Formula; Space group; Case; Theory; Remark; Result
amorphous indium gallium zinc oxide with an atomic ratio of In:Ga:Zn = 3:1:2; -; "O vacancy (charge +1; the missing O was bonded to 1 In, 1 Ga and 2 Zn; nearest metals In at 1.8 Å, Zn at 2.2 Å, Zn at 2.6 Å, Ga at 3.0 Å and Ga at 3.6 Å)"; HSE06; "not checked against measurements; a learned potential made the glass"; energy relative to the average of the states with one more and one fewer electron (positive means this form is never stable) 0.68 eV
Mo(CH3)Cp2Cl adsorbed on Mo(110); -; -; r²SCAN+rVV10//rev-vdW-DF2; "the same calculation in rev-vdW-DF2 missed its lab check; some starts fell apart, so it may be short-lived"; formation energy taking Mo(s), CH₄(g), HCl(g) and H₂(g) as the reference states 7.48 eV
B19 IrMo; Pmma; r2SCAN structure, axes b < a < c; PBEsol; -; "areal ballistic conductance for transport normal to the (001) plane 0.895 ×10¹⁵ S/m²; areal ballistic conductance for transport normal to the (100) plane 1.11 ×10¹⁵ S/m²; areal ballistic conductance for transport normal to the (010) plane 1.13 ×10¹⁵ S/m²; areal ballistic conductance for transport normal to the (110) plane 1.17 ×10¹⁵ S/m²; areal ballistic conductance for transport normal to the (101) plane 1.06 ×10¹⁵ S/m²; areal ballistic conductance for transport normal to the (011) plane 1.10 ×10¹⁵ S/m²"
beta-N₄Si₃; -; carbon-for-silicon substitution (C(Si)), charge -2, atom: N with 1 C at 1.51 Å and 2 Si at 1.71 to 1.72 Å, 1.5 Å from the defect; HSE06 ΔSCF on r²SCAN geometries; such values missed their lab check; "N 1s XPS chemical shift vs. the equivalent site in the defect-free crystal -1.44 eV; N 1s core-level shift with respect to the site-averaged pristine bulk value -1.34 eV"